crystal, system, theory, remark, "maximum possible log10 k∞ at 200 °C, k∞ in s⁻¹", "maximum possible log10 k∞ at 300 °C, k∞ in s⁻¹", "maximum possible log10 k∞ at 400 °C, k∞ in s⁻¹"
gas-phase reaction Zr(NCO)(OMe)3 → Zr(OMe)3 + NCO, -, a collision-limit estimate on r2SCAN-D4//PBE0-D3(BJ), not checked against measurements, -34.9, -25.4, -18.7
gas-phase reaction AlCl3(py) → AlCl3 + pyridine, py: pyridine, a collision-limit estimate on r2SCAN-D4//PBE0-D3(BJ), not checked against measurements, -0.9, 2.5, 4.8
gas-phase reaction WOCl4(NCMe) → WOCl4 + MeCN, NCMe: acetonitrile, a collision-limit estimate on ωB97M-V//PBE0-D3(BJ), not checked against measurements, 9.8, 11.0, 11.9
the gas-phase reaction WF5(SH) → WF5 + SH, -, a collision-limit estimate on ωB97M-V//PBE0-D3(BJ), not checked against measurements, -5.4, -1.3, 1.6
gas-phase reaction Ca(tfac)2 → Ca(tfac) + tfac, tfac: trifluoroacetylacetonato, a collision-limit estimate on r2SCAN-D4//PBE0-D3(BJ), not checked against measurements, -37.7, -27.5, -20.3
gas-phase reaction SnCl2(NH2)2 → SnCl(NH2)2 + Cl, -, a collision-limit estimate on ωB97M(2)//PBE0-D3(BJ), not checked against measurements, -23.8, -16.7, -11.7
gas-phase reaction Si(OMe)3(Me-amd) → Si(OMe)2(Me-amd) + OMe, "Me-amd: N,N'-dimethylacetamidinato", a collision-limit estimate on ωB97M-V//PBE0-D3(BJ), not checked against measurements, -31.0, -22.2, -16.0
gas-phase reaction In(OMe)3 → In(OMe)2 + OMe, -, a collision-limit estimate on r2SCAN-D4//PBE0-D3(BJ), not checked against measurements, -8.1, -3.4, -0.1
gas-phase reaction Ca(OH)2 → Ca(OH) + OH, -, a collision-limit estimate on ωB97M-V//PBE0-D3(BJ), not checked against measurements, -33.5, -24.6, -18.3
gas-phase reaction GeH3(OiPr) → GeH3 + OiPr, -, a collision-limit estimate on ωB97M-V//PBE0-D3(BJ), not checked against measurements, -21.5, -14.5, -9.6
gas-phase reaction SnF4(PH3) → SnF4 + PH3, -, a collision-limit estimate on ωB97M(2)//PBE0-D3(BJ), not checked against measurements, 11.0, 12.0, 12.7
gas-phase reaction Ni(CO)3(CNMe) → Ni(CO)2(CNMe) + CO, CNMe: methyl isocyanide, a collision-limit estimate on PBE0-D3(BJ), not checked against measurements, 6.1, 8.2, 9.7